Simulation summary

Calculations on the (11-20) surface of BaS (space group P63/mmc) (6.6 Å film) with DFT (PBEsol) yield a VBM depth below vacuum of 3.87 eV. Measurements on BaS (cubic, Fm-3m) find an ionisation energy of 4.9 eV (298 K, photoelectric threshold). With DFT (PBEsol), we obtain for the (11-20) surface plane of Co₂NiSi₆ (space group P-3m1, #164) (7.5 Å film) a density of states N(E) averaged over approximately EF ± 0.2 eV of 0.515 states/eV per atom. Calculations on Ni₆GaSi (space group P4/mmm, #123) with DFT (PBEsol) yield a maximum local spin moment of 0.141 μ_B. With MACE-MPA-0 (machine-learned potential), we obtain for a neutral Al-site vacancy (site 1 of 2) in Al₂B₃N₅ (space group R3m, #160) (40-atom cell, from the pure elements) a defect formation energy of 5.10 eV. Calculations on the (110) surface plane of CuSnP₂ (space group I-42d, #122) (5.9 Å film) with DFT (PBE) yield a surface energy γ of 0.74 J/m². Calculations on a 2D sheet of BiSbSe₃ (space group R3m, #160) (1 layer) with PBE+D3 (remark: doubtful) yield an electron affinity (EA) of 4.88 eV. Calculations on the (001) surface of B20 AlPt (space group P213) (9.7 Å film) with r2SCAN meta-GGA yield a work function φ of 4.52 eV. With DFT-LDA, we obtain for the (11-20) surface plane of TiClF (space group P6₃/mmc, #194) (6.1 Å film) a net spin moment of 0.13 μ_B/atom. Calculations on AuAl (space group P2₁/m, #11) with DFT (PBE) yield a lattice parameter a of 6.426 angstrom, a lattice constant b of 3.379 angstrom, a lattice parameter c of 6.472 angstrom, a mass per unit volume of 10.60 g/cm^3, a mean nearest-neighbor separation of 2.626 angstrom and a conventional-cell β of 92.49 deg. Measurements on it find a density of 10.7 g/cm³ (monoclinic B31). With r2SCAN meta-GGA, we obtain for CaMgTe4 (space group P21/c) (remark: doubtful) an electron effective mass m* of 0.93 m_e. Calculations on Ir3NiPt2Cu3 (space group P31m) with DFT (PBEsol) (remark: doubtful: it includes the strain energy of another functional's geometry) yield an enthalpy of mixing ΔH_mix from the P3m1 end members IrNiCu and IrPtCu of -12.27 meV per atom. Calculations on Ti2FeCo (space group P4/mmm) with DFT (PBEsol) yield a density of states N(E) averaged over approximately EF ± 0.4 eV of 0.768 states/eV per atom, a spin polarization P close to the Fermi level of 29.45 % and a maximum local spin moment of 0.754 μ_B.